First-principles data

Q: What does r2SCAN+rVV10 shifted to the HSE06 gap give for C14H18CuIN4S2 (space group C2/c)?
A: The lowest photon energy with direct absorption coefficient α_dir ≥ 1 μm⁻¹ is 3.31 eV, the calculated offset of the absorption onset above the band gap is 0.00 eV, the lowest photon energy with direct absorption coefficient α_dir ≥ 10 μm⁻¹ is 3.39 eV, the α_dir(589 nm) is 0.00 per μm and the limiting efficiency of a 0.5-micrometre-thick solar cell based on the direct absorption spectrum is 2.1 %.

Task: estimate the r2SCAN meta-GGA result for Mn23Er6 (space group Fm-3m).
Answer: V/N 17.4 Å³ per atom